- indium tantalate (Cmmm), under biaxial strain of +4.5% in the (001) plane, other dimensions fixed: PET-OMAD-S+D3(BJ) (machine-learned potential) energy difference ΔE with respect to the unstrained lattice 54.93 meV/atom, half-trace of the in-plane stress tensor (compression negative) 14.35 GPa
- NiAs-type niobium monosulfide, -3% equibiaxial strain in (10-10): MACE-MPA-0 (machine-learned potential) energy difference ΔE with respect to the unstrained lattice 27.17 meV/atom, half-trace of the in-plane stress tensor (compression negative) -9.123 GPa
- ε-bismuth(III) oxide, +1.5% equibiaxial strain in (100): LDA energy difference ΔE with respect to the unstrained lattice 2.151 meV/atom, half-trace of the in-plane stress tensor (compression negative) 1.338 GPa
- InGaSTe (P-3m1), -0.5% equibiaxial strain in (0001): rVV10 energy difference ΔE with respect to the unstrained lattice 0.318 meV/atom, half-trace of the in-plane stress tensor (compression negative) -0.347 GPa
- K2YO6I (Fm-3m), +2% equibiaxial strain in (001): rVV10 energy difference ΔE with respect to the unstrained lattice 9.504 meV/atom, half-trace of the in-plane stress tensor (compression negative) 5.014 GPa
- sodium lithium silver carbide Na2LiAg3C6 (R32), uniaxially strained by +0.75% along [11-20]: PBEsol energy difference ΔE with respect to the unstrained lattice 0.039 meV/atom, uniaxial stress σ (positive in tension) 0.087 GPa
- Ga9NAs8 (P31m), +1.6% equibiaxial strain in (10-10): r2SCAN+rVV10 energy difference ΔE with respect to the unstrained lattice 5.483 meV/atom, half-trace of the in-plane stress tensor (compression negative) 2.637 GPa
- cesium actinium selenide CsAcSe2 (P63/mmc), +1.6% equibiaxial strain in (11-20): r²SCAN energy difference ΔE with respect to the unstrained lattice 3.574 meV/atom, half-trace of the in-plane stress tensor (compression negative) 0.906 GPa
- wurtzite beryllia, uniaxially strained by +2% along [11-20]: PBEsol energy difference ΔE with respect to the unstrained lattice 2.999 meV/atom, uniaxial stress σ (positive in tension) 7.388 GPa
- antiperovskite Sr3PbO (Pm-3m), +1% equibiaxial strain in (110): PBEsol energy difference ΔE with respect to the unstrained lattice 1.714 meV/atom, half-trace of the in-plane stress tensor (compression negative) 1.031 GPa
- palladium silver oxide PdAgO2 (Pmmm), -2% equibiaxial strain in (001): MACE-MPA-0 (machine-learned potential) energy difference ΔE with respect to the unstrained lattice 4.489 meV/atom, half-trace of the in-plane stress tensor (compression negative) -2.462 GPa
- CdZn3Se2Te2 (R3m), +1.5% uniaxial strain along [11-20]: PBEsol energy difference ΔE with respect to the unstrained lattice 1.017 meV/atom, uniaxial stress σ (positive in tension) 0.830 GPa
- zirconium germanate (I41/amd), +1% equibiaxial strain in (001): r²SCAN energy difference ΔE with respect to the unstrained lattice 2.527 meV/atom, half-trace of the in-plane stress tensor (compression negative) 3.373 GPa
- GaBP2 (P3m1), +2.4% equibiaxial strain in (10-10): PBEsol energy difference ΔE with respect to the unstrained lattice 14.54 meV/atom, half-trace of the in-plane stress tensor (compression negative) 6.158 GPa
- GaAl2P2As (I-4m2), +1.5% uniaxial strain along [110]: r²SCAN energy difference ΔE with respect to the unstrained lattice 1.373 meV/atom, uniaxial stress σ (positive in tension) 1.438 GPa
- Zn2SeTe (R3m), +3% biaxial strain in the (0001) plane, other dimensions held: PBEsol energy difference ΔE with respect to the unstrained lattice 15.44 meV/atom, half-trace of the in-plane stress tensor (compression negative) 3.535 GPa
- potassium tin selenide K2SnSe3 (P-1), -1% equibiaxial strain in (001): r²SCAN energy difference ΔE with respect to the unstrained lattice 0.527 meV/atom, half-trace of the in-plane stress tensor (compression negative) -0.236 GPa
- barium nickel phosphide BaNi2P2 (I4/mmm), +3.6% equibiaxial strain in (001): CHGNet 0.3.0 (machine-learned potential) energy difference ΔE with respect to the unstrained lattice 8.984 meV/atom, half-trace of the in-plane stress tensor (compression negative) 2.182 GPa
- strontium zinc oxide (R-3m), -2% equibiaxial strain in (10-10): SevenNet-0 (machine-learned potential) energy difference ΔE with respect to the unstrained lattice 5.897 meV/atom, half-trace of the in-plane stress tensor (compression negative) -2.409 GPa
- strontium lead hafnium oxide SrPbHf2O6 (Imm2), uniaxially strained by +1% along [001]: MACE-MPA-0 (machine-learned potential) energy difference ΔE with respect to the unstrained lattice 0.940 meV/atom, uniaxial stress σ (positive in tension) 2.127 GPa
- SrPb5Te6 (C2/m), +3% biaxial strain in the (010) plane: PET-MAD-S 1.6 (machine-learned potential) energy difference ΔE with respect to the unstrained lattice 13.24 meV/atom, half-trace of the in-plane stress tensor (compression negative) 1.896 GPa
- Hf2PtSe3STe2 (Cm), +3% equibiaxial strain in (001): SevenNet-l3i5+D3(BJ) (machine-learned potential) energy difference ΔE with respect to the unstrained lattice 11.46 meV/atom, half-trace of the in-plane stress tensor (compression negative) 2.475 GPa
- bct silicon (I4/mmm), uniaxially strained by +1.5% along [001], zero transverse strain: PBEsol energy difference ΔE with respect to the unstrained lattice 2.703 meV/atom, uniaxial stress σ (positive in tension) 2.693 GPa
- wurtzite gallium(III) nitride, uniaxially strained by -1.2% along [1-100]: GFN1-xTB (tight binding) energy difference ΔE with respect to the unstrained lattice 0.855 meV/atom, uniaxial stress σ (positive in tension) -1.766 GPa
- ordered Si0.5Ge0.5 (P63mc), under biaxial strain of +1% in the (10-10) plane, other dimensions fixed: Tersoff (force field) energy difference ΔE with respect to the unstrained lattice 2.762 meV/atom, half-trace of the in-plane stress tensor (compression negative) 2.036 GPa
- MgZn3S2Te2 (C2), uniaxially strained by -0.8% along [100]: PET-OMat-S (machine-learned potential) energy difference ΔE with respect to the unstrained lattice 0.247 meV/atom, uniaxial stress σ (positive in tension) -0.390 GPa
- Ga2SiTe (I-42d), uniaxially strained by +2% along [001], zero transverse strain: r²SCAN energy difference ΔE with respect to the unstrained lattice 2.983 meV/atom, uniaxial stress σ (positive in tension) 1.832 GPa
- scandium gallium nitride Sc2GaN3 (I4/mmm), +1% equibiaxial strain in (001): PBEsol energy difference ΔE with respect to the unstrained lattice 2.277 meV/atom, half-trace of the in-plane stress tensor (compression negative) 3.608 GPa
- ordered AlP0.75As0.25 (P-4m2), uniaxially strained by +1.6% along [100], zero transverse strain: GFN1-xTB (tight binding) energy difference ΔE with respect to the unstrained lattice 2.065 meV/atom, uniaxial stress σ (positive in tension) 1.875 GPa
- ZnAsS3 (C2/m), +0.5% biaxial strain in the (001) plane: rVV10 energy difference ΔE with respect to the unstrained lattice 0.436 meV/atom, half-trace of the in-plane stress tensor (compression negative) 0.640 GPa
- AlB3N4 (P-4m2), uniaxially strained by +3% along [110], zero transverse strain: PET-OMat-S (machine-learned potential) energy difference ΔE with respect to the unstrained lattice 10.53 meV/atom, uniaxial stress σ (positive in tension) 16.15 GPa
- MgHg6Te7 (R3m), -1.6% uniaxial strain along [0001]: PET-MAD-S 1.6+D3(BJ) (machine-learned potential) energy difference ΔE with respect to the unstrained lattice 1.007 meV/atom, uniaxial stress σ (positive in tension) -0.643 GPa